Calculated properties

DFT (r2SCAN) gives an O atom (bonded to 2 In and 1 Ga; 1.82 Å from the defect) at interstitial H (charge +1; as a hydroxyl; nearest metals Zn at 2.4 Å, Zn at 2.4 Å, In at 2.7 Å, In at 2.9 Å and Ga at 3.0 Å) in amorphous 3:1:1 indium-gallium-zinc oxide (remark: not checked against measurements; a learned potential made the glass; without the cell's charged background, about 0.2 eV higher per unit of positive charge; with the core hole its sign may differ) an O 1s XPS binding energy shift (initial-state approximation) referenced to the mean of all O sites in the defect-free film of 0.43 eV and an initial-state O 1s core-level binding energy shift relative to the same atom in the defect-free structure of 0.22 eV.

r²SCAN on HSE06 geometries gives a Hg dopant on an Al site (Hg_{Al}) in alpha-alumina (R-3c, no. 167) (charge 0, spin 1/2, about C1 symmetry, nucleus: Hg with 6 O at 2.05 to 2.31 Å, part of the defect, 2.2 Å from the atom with the most spin) a N↑ − N↓ in the atom's Voronoi cell of 0.232 electrons.

r²SCAN+rVV10 predicts that N2H4 adsorption on Ge(100)-2×1 with a single Cl on each atom of every dimer (undissociated, 0.78 molecules/nm²) has a sum of the net atomic Bader charges over the adsorbate of 0.25 e and a shift in the local vacuum level above the surface upon adsorption of -0.43 eV.

B2GP-PLYP-D3(BJ)//ωB97X-D3(BJ) predicts that gaseous Cr(CO)5(CNMe) (name: pentacarbonyl(methyl isocyanide)chromium) (remark: not checked against measurements; spin-contaminated) has an adiabatic electron affinity (anion is a weakly bound complex of fragments) of -0.14 eV and a vertical detachment energy (VDE) of the anion as a loosely bound fragment complex of 2.42 eV.

optB88-vdW//rev-vdW-DF2 gives the reaction Al(N(CH3)2)(acac)* → Al(acac)* + N(CH3)2* on Al-terminated NiAl(100) (acac: acetylacetonate) (remark: the same calculation in rev-vdW-DF2 missed its lab check) an activation energy from the adsorbed reactant of 0.90 eV.

PBEsol ΔSCF on r²SCAN+rVV10 geometries predicts that a C atom (bonded to 3 H and N; one of 10 alike) of intact adsorbed Ta(NMe2)5 on bare, distorted (100) surface of cubic TaN (adsorbate coverage of 0.65 per nm²) (remark: its lab check passed, but had no case like this; the thin slab distorts; the surface is metastable, as it has a lower form; partly dissociated, with a bond stretched by over 18%; the slab is probably too thin, so it may be 0.4 eV off) has a BE(C 1s) relative to the Fermi edge with single-line experimental calibration of 285.91 eV.

r²SCAN+rVV10//rev-vdW-DF2 predicts that CH3(ads) on C54-TiSi2(111) (Si-term., 8.8 Br/nm² preadsorbed) (A = 1.36 nm²) (remark: the same calculation in rev-vdW-DF2 missed its lab check on clean surfaces; the surface itself rearranges; the layer rearranges into a lower form than its reference; the search may have missed a lower arrangement of the layer; may include a further rebuilding of the surface; the layer is metastable) has a binding energy to the surface (negative if bound) of -2.16 eV and an adsorption energy penalty vs. the clean surface (positive = weaker binding) of -0.08 eV.

HSE06 on r²SCAN geometries gives an In atom (bonded to 5 O at 2.04 to 2.31 Å) in indium zinc oxide (amorphous, 5 In per 1 Zn) (quenched sample no. 7, free of defects) (remark: such values missed their lab check, which had only other elements; a learned potential made the glass) a nuclear quadrupole interaction constant C_Q(¹¹⁵In) of -280 MHz.

DFT (r2SCAN) gives vacancy-mediated Co diffusion in MoSi2 (molybdenum disilicide) (I4/mmm, no. 139) (substitutional on the Mo site, paired with V_Mo) (remark: not checked against measurements; an upper bound; a lower path may be missing; activation energies built on it missed their lab check) a migration barrier within the (001) plane of 6.38 eV, an E_m (3D), upper bound of 6.75 eV and a maximum saddle-point energy of the dopant-moving jumps, with the lowest dopant–vacancy pair as zero of 3.60 eV.

DFT (r2SCAN) gives an O atom (of a hydroxyl; neighbours Zn at 1.97 Å (which has 5 O), Zn at 2.07 Å (5 O), Zn at 2.09 Å (5 O); H at 0.970 Å; 0.97 Å from the defect) at interstitial H (charge +1; as a hydroxyl; nearest metals Zn at 2.4 Å, Zn at 2.4 Å, Zn at 2.5 Å, Zn at 2.7 Å and In at 2.7 Å) in amorphous In-Ga-Zn oxide (In:Ga:Zn = 1:1:4) (remark: such values missed their lab check; a learned potential made the glass) a NQCC C_Q for ¹⁷O of -6.07 MHz and an EFG tensor asymmetry of 0.46.

DFT (r2SCAN) predicts that the C–Na complex (C_{Si}–Na_{i}) in diamond cubic silicon (μ_tot(q = 0) = 1 μB, μ_tot(q = -1) = 0 μB) (remark: one charge is never the lowest (negative U); the pair isn't bound at some charges) has a ΔQ (0/-1) of 3.08 amu^½ Å and a maximum atomic displacement between charge states 0 and -1 of 0.46 angstrom.

hybrid DFT (HSE06) gives the Mo–O complex (Mo_{In}–O_{i}) in c-indium oxide (minimum-energy configuration at every charge state) (remark: the supercell may bias an open shell's anisotropy; not checked against measurements) a Fermi level above E_V at which the stable charge state changes between +1 and 0, for a hydrostatic volume change of -1.5% of 2.316 eV, a Fermi level above E_V at which the stable charge state changes between +1 and 0, for a hydrostatic volume change of +1.5% of 2.330 eV, a charge transition level ε(+1/0) relative to the VBM at -2% biaxial strain in the (001) plane, most favorable defect orientation of 2.299 eV, a charge transition level ε(+1/0) relative to the VBM at +2% biaxial strain in the (001) plane, most favorable defect orientation of 2.356 eV, a defect level E(+1/0) − E_v in the most stable orientation, uniaxially stressed along [110] to -1% strain of 2.327 eV and a defect level E(+1/0) − E_v in the most stable orientation, uniaxially stressed along [110] to +1% strain of 2.329 eV.

transition-state theory on rev-vdW-DF2//r²SCAN+rVV10 gives the reaction O-AlMeCl* + N2O → O-AlCl(OMe)* + N2 (oxidant's insertion; following O-H* + AlMe2Cl → O-AlMeCl* + CH4; the grafted Al is bonded to one O and one OH of the surface) on α-cristobalite SiO2(101) with 4.9 single silanols per nm² (1.63 nm² cell) (remark: not checked against measurements) a log10 surface reaction rate constant (s⁻¹, from the adsorbed state, 300 °C) of -1.3 and a log10 surface reaction rate constant (s⁻¹, from the adsorbed state, 400 °C) of 0.8.

DFT (r2SCAN) predicts that substitutional P at the Si site near the interface between SiO2 and the polar faces of 4H-SiC (0.8 Å into the 4H-SiC from its (0001) silicon-face interface with SiO2 (interface 1)) (remark: one site in one model; shallow levels aren't counted) has a trap charge state in equilibrium with E_F at E_v of 4H-SiC of 1 e and an equilibrium charge state at E_F = E_C in 4H-SiC of -1 e.

rev-vdW-DF2 predicts that an ordered monolayer of the carboxylic acid C5H10O2 (R-COOH → RCOO* + ½ H2, R = butyl) on bare W2N(001) crystallizing in the tetragonal β-Mo2N type (remark: not checked against measurements; the uncoated surface has a lower, rebuilt form; a small difference, which magnifies errors) has a grafting energy per additional molecule between grafting densities of 3.64 and 5.46 nm⁻² (negative = favourable) of -3.1 eV.

rev-vdW-DF2 gives CH3CHNCH3 on the Al/Cu-terminated (101) facet of the θ phase of CuAl2 (remark: this method missed its lab check on binding energies) a harmonic ΔG_ads at 200 °C, 10 Pa of 0.06 eV, a harmonic ΔG_ads at 300 °C, 10 Pa of 0.35 eV and a harmonic ΔG_ads at 400 °C, 10 Pa of 0.63 eV.

DFT (r2SCAN) gives an O atom (bonded to 2 In and 1 Ga; 2.89 Å from the defect) at an O vacancy with one H 3.8 Å away (charge -1; as H on metal; the missing O was bonded to 1 Ga and 2 Zn; the metals nearest to the vacant site are In at 1.6 Å, In at 1.8 Å, Zn at 1.9 Å, Zn at 3.5 Å and In at 3.6 Å) in amorphous In-Ga-Zn oxide (In:Ga:Zn = 5:1:3) (remark: such values missed their lab check; a learned potential made the glass; it may ionize in a larger cell; metals trap two of the electrons, and in HSE06 such forms are almost never as stable as charge +1) a NQCC C_Q for ¹⁷O of -3.37 MHz and an EFG tensor asymmetry of 0.86.

DFT (r2SCAN) predicts that a Pt dopant on a Ni site (Pt_{Ni}) in NiSi2 (nickel disilicide) (Fm-3m, no. 225) (chemical potentials bounded by the elemental phases or spontaneous vacancy formation, competing compounds not considered) (remark: not checked against measurements) has a solution energy of Pt under Ni-rich conditions, relative to bulk Pt of -0.66 eV and a solution energy of Pt under Si-rich conditions, relative to bulk Pt of -0.99 eV.

r²SCAN molecular dynamics gives the recoil ejection of Cl from the surface of rearranged form of bare β-Ga2O3(010), then modified (O replaced by 2 Cl: 0.7 per nm²) (outermost Cl atom with 2 Cl-Ga bonds to the surface, recoil along the outward surface normal, 1.37 nm² cell, 0 K) (remark: not checked against measurements; from the kinematics of one elastic head-on hit from behind, so not a sputtering threshold) an incident He ion energy E_i at which T_max reaches the recoil threshold of 15.6 eV, an incident Ne ion energy E_i at which T_max reaches the recoil threshold of 6.17 eV, an incident Ar ion energy E_i at which T_max reaches the recoil threshold of 5.72 eV, an incident Kr ion energy E_i at which T_max reaches the recoil threshold of 6.83 eV, an incident Xe ion energy E_i at which T_max reaches the recoil threshold of 8.52 eV and an electron beam energy at the knock-on threshold of 85.1 keV.

r²SCAN+rVV10 gives the reaction Zr-O + H2S → Zr-SH + H-O of one molecule with one Zr-O bond in ZrO2 in the amorphous state (TS for attack on Zr at one typical site: 2.18 Å bond, Zr with 7 O neighbors, leaving O with 3 Zr neighbors, angles to the bond 102° and 103°) (remark: a learned potential made the glass; other bonds change too; the attacked bond doesn't fully break; a higher saddle may lie on the way) an imaginary frequency ω_i of the unstable mode in an otherwise rigid glass of 504 cm-1, a Zr–O distance (attacked atom to leaving atom) of 2.19 angstrom, a r(Zr_attacked–S_molecule) of 2.75 angstrom, a d(S_molecule–H_transferred) of 1.55 angstrom and a distance between the leaving O and the transferred H of 1.28 angstrom.

DFT (LDA) gives an SnS-type monolayer of SnGeSSe (Ge and S above, Sn and Se below) (relaxed from a polar start) (remark: not checked against measurements) an armchair lattice constant of 4.272 angstrom, a lattice constant along the zigzag (ZZ) axis of 3.905 angstrom, a thickness d (outermost atomic plane to outermost atomic plane) of 2.66 angstrom, a polar displacement of the metal atoms along the armchair direction of 0.358 angstrom, an in-plane 2D polarization of 318 pC/m and an electrostatic potential difference (top vacuum minus bottom vacuum) of -0.402 V.

binary-encounter-Bethe (BEB) theory on G0W0 levels//ωB97X-D3(BJ) predicts that gaseous NiCl2(SMe2) (name: dichloro(dimethyl sulfide)nickel) (remark: not checked against measurements) has a maximum total electron ionization cross section σ_max of 19.1 Å² and an electron energy at the peak of the ionisation cross section of 78 eV.

transition-state theory on r²SCAN+rVV10 predicts that the reaction Al-O + H2O → Al-OH + H-O of one molecule with one Al-O bond in amorphous LaAlO3 (at one 1.71 Å bond picked for a low transition state, with the attacked Al bonded to 4 O, and the leaving O to 1 Al and 2 La at angles of 128° and 130° to the bond) (remark: not checked against measurements; a learned potential made the glass; other bonds change too; may be several orders of magnitude too high; the search is unsure in glasses with a metal; rough, as the saddle's unstable mode wasn't resolved; the attacked bond doesn't fully break; includes a lasting rearrangement of the glass; no tunnelling or back reaction) has a log10 per-bond rate (s⁻¹, equilibrated with 1 bar of gas, 25 °C) of 3.1.

r²SCAN+rVV10 predicts that the reaction F* + H* → HF(g) (recombinative desorption) at two top atoms that face each other across a trough (Ge-F and Ge-H) on otherwise H-covered Si(110) (1.25 nm² cell) (remark: this method missed its lab check on barriers) has an E_act of 1.91 eV, a reverse activation energy from the adsorbed products of 0.02 eV and an overall energy barrier including desorption (largest rise from any state to a later one) of 2.11 eV.